Calculated properties

cubic titanium nitride (Fm-3m, #225), C_i center, C kicks out one N and occupies its site, CH4 and H2 partial pressures of 1 bar each, neglecting compound formation by PBEsol on rescaled r2SCAN geometries (remark: not checked against measurements) => common logarithm of the equilibrium C-to-host atom ratio in solid solution at 100 °C -84.1, common logarithm of the equilibrium C-to-host atom ratio in solid solution at 400 °C -44.1, common logarithm of the equilibrium C-to-host atom ratio in solid solution at 800 °C -25.3